First-principles data

| formula | method | shortest Si-Mo distance (adsorbate Si, surface Mo) [angstrom] | d_F–Si of the adsorbed species [angstrom] |
|---|---|---|---|
| SiF2 adsorbed on the Si-terminated Mo5Si3(110) surface | rev-vdW-DF2 | 2.51 | 1.62 |